Calculated properties

- orthorhombic ScYS [Pmmn, No. 59]: r²SCAN unscreened plasma energy of free electrons 2.81 eV, least unscreened plasma energy over polarisations 1.99 eV, lowest plasmon 12.97 eV, plasmonic quality −ε1/ε2 at 633 nm 0.38, sunlight absorbed by an opaque piece 46 %, daylight through a 10 nm film 41 %